Computed values

* Ga2InYN4 (I-4), ε_biax = -1.2% in the (001) plane: HLE17 calculated bandgap 1.93 eV